Calculated properties

1. Ru(0001), with a quarter layer of O in hcp hollows (2×2), band of the Ru-C stretch of CH3 bonded to Ru (one mode per cell) at the reacting site after the step InMe3 → InMe2* + Me*, 1.0 nm² cell: GGA-PBEsol (remark: such values missed their lab check in r2SCAN+rVV10; another conformer than in r2SCAN+rVV10; the product may have lower forms) harmonic vibrational frequency 471 cm^-1
2. Si on Ga's site with added H near the interface of pseudomorphic Al0.25Ga0.75N on GaN(0001), 4.2 Å into the Al0.25Ga0.75N from interface 1, the Ga face, (0001), of GaN against Al0.25Ga0.75N: r2SCAN meta-GGA (remark: one site in one model; one charge is only metastable; the passivant doesn't stay bonded at the defect; its depth differs with its charge; the same calculation in HSE06 missed its lab check) +2/+1 CTL relative to the GaN VBM 2.85 eV
3. rs-ZnO with 4.17 cation% Na and 4.17 cation% In, fully relaxed Zn₄₄Na₂In₂O₄₈ supercell, one special quasi-random structure: r²SCAN+rVV10 (remark: this method missed its lab check) energy relative to the wurtzite phase 104.5 meV per formula unit
4. reaction Si3H8* → SiH3SiH2* + SiH3* on Si-terminated MnP-type RhSi(011) (axes b < a < c) precovered with 4.4 PF3 per nm², 1.58 nm² of surface per periodic cell: optB88-vdW//rev-vdW-DF2 (remark: the same calculation in rev-vdW-DF2 missed its lab check on clean surfaces' barriers; only an estimate, as no saddle converged; it binds differently on the clean surface; the clean surface's value is doubtful) ETS(covered) − ETS(clean), both relative to the gas phase 0.35 eV
5. β-Si₃N₄(0001) surface with 6.0 NH₂/nm² and 6.0 NH/nm², reaction Ga-N-H* + SiH2Cl2 → Ga-N-SiH2Cl* + HCl (next cycle's ligand exchange; following N-H* + GaMe3 → N-GaMe2* + CH4 and then N-GaMe2* + NH3 → N-GaMe(NH2)* + CH4 and then N-GaMe(NH2)* + NH3 → N-Ga(NH2)2* + CH4; the grafted Ga is bonded to one N and one NH2 of the surface), calculated in a cell of 1.50 square nanometers: r²SCAN+rVV10 energy of the slab's highest occupied state with respect to vacuum prior to reaction -4.49 eV, position of the initial slab's lowest empty electronic state relative to E_vac -0.75 eV, position of the slab's highest filled level on the vacuum scale following the reaction and release of any volatile product -4.97 eV, vacuum-referenced LUMO level of the slab after the step and desorption of any gaseous product -0.99 eV
6. isolated Ni adatom on an unsupported GaTe monolayer: HSE06 hybrid DFT (remark: the same atoms are lower as another defect; such values missed their lab check) ε(+/0) − Ev 0.81 eV, Ec − ε(+/0) 1.36 eV, (+1/0) transition level referenced to vacuum -4.92 eV, ε(0/-) − Ev 2.30 eV, Ec − ε(0/-) -0.13 eV, (0/-1) transition level referenced to vacuum -3.43 eV
7. Si [Fd3̄m], interstitial hafnium atom at a pure-edge Lomer dislocation, Burgers vector 1/2⟨110⟩, line along ⟨110⟩, glide plane (001), core structure: 5/7 ring, one defect per 15.4 Å of line: r2SCAN meta-GGA (remark: this method missed its lab check; may be much too strong, as the cell's other dislocations add to the shear; the crystal between the cell's cores is strongly sheared) dislocation binding energy for a Fermi level 0.21 eV above the valence band maximum, positive if attractive 1.47 eV, dislocation binding energy for a Fermi level 0.54 eV above the valence band maximum, positive if attractive 1.80 eV
8. MgO [Fm-3m], Cu on Mg's site, net spin 1 μB at charge 0 and 0 μB at charge -1: HISS (remark: such values missed their lab check) Eem^vert (e⁻ capture, initial q = 0) 1.90 eV, vertical photoionisation energy for electron release from charge state -1 4.92 eV, vertical transition energy for radiative hole capture, initial charge state -1 2.89 eV, vertical optical ionization energy, hole to the valence band, initial charge state 0 5.91 eV
9. gas-phase dissociative ionization e⁻ + Se(NEt2)(OH) → Se(OH) + NEt2⁺ (rearranged) + 2 e⁻: PBE0-D3(BJ)//ωB97X-D3(BJ) (remark: not checked against measurements) thermochemical threshold at 0 K 7.32 eV
10. MgCl₂ (101̄4) surface, reaction Mg* + 2 Cl* + PF3(g) → Mg vacancy + MgCl2(PF3)(g) at a top Mg atom (originally bonded to 5 Cl), simulation cell with a 1.56 nm² cross-section parallel to the surface: r²SCAN+rVV10 (remark: not checked against measurements) energy change of the overall reaction per etched atom 3.01 eV
11. (101) surface of α-cristobalite SiO₂ with 4.9 Q³ silanols per nm², reaction O-SiMe(OMe)2* + H2O → O-SiMe(OH)(OMe)* + MeOH (co-reactant's ligand exchange; following O-H* + SiMe(OMe)3 → O-SiMe(OMe)2* + MeOH; the grafted Si is bonded to one O of the surface), calculated in a cell of 1.63 square nanometers: r²SCAN+rVV10 (remark: charges from the smooth valence density) effective Bader charge at the TS geometry of the Si atom taking part in the reaction 3.11 e
12. O vacancy close to the Ge(001)/HfO₂ interface, 0.4 Å into the amorphous HfO2 from interface 1, the upper (001) face of Ge against HfO2, at a site bonded to 2 Ge + 1 Hf: TASK (remark: one site in one model; one charge is only metastable; includes a wider rearrangement of the stack; the carrier is trapped on other atoms nearby; the same calculation in HSE06 missed its lab check) +1/0 trap level above the germanium valence band edge -0.56 eV
13. gaseous LaEt2(OH), name: diethyl(hydroxo)lanthanum: G0W0@ωB97X-D3(BJ)//ωB97X-D3(BJ) (remark: not checked against measurements) vertical ionization energy from occupied level 7 (counted from the HOMO, degenerate levels as one) 14.7 eV, vertical ionization energy from occupied level 8 (counted from the HOMO, degenerate levels as one) 15.0 eV, vertical ionization energy from occupied level 9 (counted from the HOMO, degenerate levels as one) 15.2 eV, vertical ionization energy from occupied level 10 (counted from the HOMO, degenerate levels as one) 19.3 eV, vertical ionization energy from occupied level 11 (counted from the HOMO, degenerate levels as one) 23.2 eV, vertical ionization energy from occupied level 12 (counted from the HOMO, degenerate levels as one) 24.7 eV
14. gaseous CoCp(CO)(py), name: carbonyl(cyclopentadienyl)(pyridine)cobalt: r²SCAN-D4//ωB97X-D3(BJ) (remark: a ground state's spin is unsure) ΔE_elec(singlet − triplet) -0.35 eV
15. antipolar o-ZrO₂ (Pbca) with uncompensated V_O on 1.56% of O sites, coherent with the polar phase's (111) plane at 0% biaxial strain, in its own energetically preferred orientation, Zr₃₂O₆₃ simulation cell: r²SCAN+rVV10 (remark: not checked against measurements) energy relative to the polar orthorhombic Pca2_1 film -14.5 meV per formula unit
16. clean ZrN(100) surface, ordered monolayer of the phosphonic acid C18H39O3P (R-PO(OH)2 → RPO3H* + ½ H2, R = octadecyl), coverage 4.77 molecules nm⁻², 1 per surface cell: BEEF-vdW on rev-vdW-DF2 geometries (remark: not checked against measurements) monolayer formation energy per molecule from the uncoated substrate and the vapor (negative values favorable) -4.76 eV, bare-surface work function Φ0 2.71 eV